Simulation summary

GeIn₂S₂Te₂ [I-4m2, tetragonal], lattice parameters set to GeAs₂S₂Te₂ values by DFT (PBEsol) => density of states within about 0.2 eV of the Fermi level 0.281 states/eV per atom
ordered Mo₀.₇₅W₀.₂₅Se₂ [Imm2, orthorhombic] by PBE+D3(BJ) => theoretical smallest direct gap 1.161 eV
ordered Sr₀.₅Ca₀.₅F₂ [R-3m, rhombohedral], +3% equibiaxial strain in (0001), other strain components zero by DFT (PBE) => energy relative to the unstrained cell 11.31 meV/atom, mean in-plane stress, positive in tension 4.059 GPa
rock-salt LaN [Fm-3m, cubic] by PET-MAD-S 1.6 (machine-learned potential) => shear modulus (Hill average) 76.35 GPa, Young's modulus (Hill average) 193.0 GPa, elastic constant C11 252.9 GPa, elastic constant C12 77.70 GPa, elastic constant C44 69.64 GPa, Poisson's ratio (Hill average) 0.264
In₂Ga₅N₇ [I-4m2, tetragonal] by DFT (PBEsol) => hole mass (harmonic mean over directions) 0.250 m_e
In5PAs4 [Cm] by DFT (PBE) => formation energy -0.2 eV/atom
CrO₃ [Ama2, orthorhombic], uniaxial [100] strain of +3%, laterally clamped by PBE+D3(BJ) (remark: doubtful) => electron effective mass 5.09 m_e
HgCd₃S₃Te [Cm, monoclinic] by DFT (PBEsol) => mean distance from the Cd site to its 4 nearest neighbours 2.586 Å
NaLaZr₂O₆ [P4/mmm, tetragonal] by r2SCAN meta-GGA => lattice constant a 4.088 Å, lattice constant c 8.338 Å, density 5.247 g/cm³, mean distance to the nearest neighbour 2.216 Å, shortest distance from Zr to another atom 2.053 Å
ordered W₀.₅Mo₀.₅O₂ [Cmmm, orthorhombic], ε_[010] = -1.5%, uniaxial by RPBE (remark: doubtful: it includes the strain energy of another functional's geometry) => energy relative to the unstrained cell 9.264 meV/atom
ordered Cd₀.₅Hg₀.₅S [P-4m2, tetragonal], under biaxial strain of -1.5% in the (001) plane by GW (G0W0 from PBE) => theoretical smallest direct gap 0.704 eV
ordered AlP₀.₄As₀.₆ [R3m, rhombohedral], under biaxial strain of -0.5% in the (0001) plane by DFT (PBE) => volume 22 Å³/atom
WTiCSi [R3m, rhombohedral] by MACE-MPA-0 (machine-learned potential) => bulk modulus 187 GPa
InGa₂N₃ [Imm2, orthorhombic] by PET-OMat-S (machine-learned potential) => elastic Debye temperature 516.7 K
LiBiO₂ [P4mm, tetragonal] by revPBE+D3(BJ) => theoretical band gap 1.5 eV
Cu₂InScO₄ [P-3m1, trigonal] by DFT (PBE) (remark: doubtful) => static dielectric constant 12
VWSSe₃ [P3m1, trigonal] by PBE+D3(BJ) => density 7.378 g/cm³, mean distance to the nearest neighbour 2.463 Å, lattice constant a 3.247 Å, lattice constant c 12.42 Å, mean distance from the V site to its 6 nearest neighbours 2.469 Å
B2 KBr by PET-MAD-S 1.6 (machine-learned potential) => formation energy -2.0 eV/atom [experiment: KBr (Fm-3m): formation enthalpy = -394 kJ/mol (298 K)]
ordered NiCl₁.₅Br₀.₅ [C2/m, monoclinic], under biaxial strain of +2% in the (001) plane by rev-vdW-DF2 => magnetic moment 0.7 μB/atom
SnO₂ [C2/c, monoclinic] by rSCAN => theoretical band gap 1.5 eV [experiment: SnO2 (P42/mnm): band gap = 3.6 eV (n-type)]
ordered AlP₀.₅As₀.₅ [P3m1, trigonal], under biaxial strain of +3% in the (0001) plane by HSE06@PBE => theoretical band gap 2.1 eV
CuBiF₄ [R-3m, rhombohedral], 2.5 GPa by DFT (PBE) (remark: doubtful) => hole mass (harmonic mean over directions) 6.467 m_e
L12 Pd3Au [Pm-3m], -1% biaxial strain in the (110) plane by PET-OMAD-S (machine-learned potential) (remark: without LO-TO splitting) => highest zone-center phonon 215 cm-1
ScTaZnAs [Pmmn] by r2SCAN meta-GGA => density 8.147 g/cm³, mean distance to the nearest neighbour 2.607 Å, lattice constant a 3.586 Å, lattice constant b 5.304 Å, lattice constant c 7.848 Å, mean distance from the Zn site to its 6 nearest neighbours 2.682 Å
wurtzite LiCl, ε_[0001] = +1.6%, uniaxial by DFT (PBE) => energy relative to the unstrained cell 0.394 meV/atom, uniaxial stress, positive in tension 0.458 GPa
AuI [P6₃mc, hexagonal] by DFT (PBE) => lowest optical phonon at the zone centre (negative if imaginary) 14.54 cm⁻¹
TmFe₁₂C₆ [R-3m, rhombohedral] by DFT (PBE) => lattice constant a 9.133 Å, lattice constant c 7.414 Å
La2PbTiO6 [R-3] by DFT (PBEsol) => hole mass (harmonic mean over directions) 0.813 m_e, shear modulus (Hill average) 41.93 GPa, Young's modulus (Hill average) 110.8 GPa, elastic constant C11 218.0 GPa, elastic constant C12 109.4 GPa
LuScCl₆ [R3, rhombohedral] by rVV10 => theoretical smallest direct gap 3.979 eV
CdHgSSe [R3m, rhombohedral] by revPBE => lowest optical phonon at the zone centre (negative if imaginary) 30.17 cm⁻¹
TaWMo₂ [P2/m, monoclinic] by DFT (PBE) (remark: without LO-TO splitting) => highest zone-center phonon 234 cm-1
ScAlSb₂ [P3m1, trigonal], 4 GPa by DFT (PBE) => lattice constant a 4.338 Å, lattice constant c 7.506 Å, density 4.283 g/cm³, mean distance to the nearest neighbour 2.668 Å, mean distance from the Sb site to its 4 nearest neighbours 2.714 Å